DFT results

Calculations on a-In-Ga-Zn-O (In:Ga:Zn = 2:1:2) containing an H_i defect (161-atom cell, configuration 7) with r²SCAN (remark: a learned potential made the glass; not checked against measurements; the RPA puts such levels lower in energy) yield an Ec − E(+1/-1) between the ground-state sites of the two charge states (q = -1: hydride only) of -1.20 eV.
Calculations on Cl on O's site in amorphous Ga-Zn oxide (Ga:Zn = 2:1) (at an O site originally bonded to Ga at 1.86 Å, Ga at 1.92 Å, Ga at 2.02 Å) with HSE (remark: a learned potential made the glass; not checked against measurements; one site in one model) yield a transition level (+/-) below Ec of -0.03 eV.